Simulation summary

ωB97M-V//ωB97X-D3(BJ) run on gaseous IrO(C2H4)(acac), acac: acetylacetonate (remark: the singlet is spin-contaminated, so the true gap may be twice this; strong spin-orbit coupling is left out) finished: energy of the singlet state with respect to the triplet state = 33.4 kJ/mol